Calculated properties

Q: What does r²SCAN give for Zr at the Σ5 (001) twist grain boundary in bcc Mo (one segregated atom for every 0.99 nm² of boundary) (remark: not checked against measurements)?
A: The free-surface segregation energy from a substitutional site in bulk Mo (negative if bound) (solute left where the cleavage finds it) is -1.16 eV.

Task: estimate the r²SCAN result for iron at the coincidence-lattice interface of molybdenum (110) with the (0001) face of β-phase Si3N4 (areal solute density 1/1.05 nm⁻², commensurate 15:2 surface cells, θ = 19.5°, ε(Si3N4) = 3.6%, 1.5%) (remark: not checked against measurements; an idealized interface, with no sites tried inside the Si3N4; the fracture surfaces are metastable).
Answer: free-surface segregation energy from a substitutional site in bulk Mo (negative if bound) (solute on the Mo fracture surface) -0.41 eV

Task: estimate the r²SCAN result for P impurity at the coincidence interface of (110)-oriented Mo and (0001)-oriented Ti (1 solute per 1.05 nm², 15:14 surface unit cell match, twist angle 0.4°, Ti strain 1.4% and -0.6%) (remark: not checked against measurements; an idealized interface, with no sites tried inside the Ti; the partner has distorted; the host has moments that may be an artifact).
Answer: free-surface segregation energy from a substitutional site in bulk Mo (negative if bound) (solute on the Mo fracture surface) -2.48 eV

Task: estimate the r²SCAN result for Ge impurity at the coincidence interface of (110)-oriented Mo and (0001)-oriented Ru (1 solute per 1.05 nm², 15:16 surface unit cell match, twist angle 24.7°, Ru strain 3% and 0.9%) (remark: not checked against measurements; an idealized interface, with no sites tried inside the Ru).
Answer: free-surface segregation energy from a substitutional site in bulk Mo (negative if bound) (solute on the Mo fracture surface) -1.66 eV

Task: estimate the r²SCAN result for Au at the coincidence interface of Mo(110) with N-terminated TiN(111) (one solute atom per 0.98 nm², matched at 14:13 surface cells, rotated by 0.8°, TiN strained by 0.2% and -2.7%) (remark: not checked against measurements; an idealized interface, with no sites tried inside the TiN; the fracture surfaces are metastable).
Answer: free-surface segregation energy from a substitutional site in bulk Mo (negative if bound) (solute on the TiN fracture surface) 0.12 eV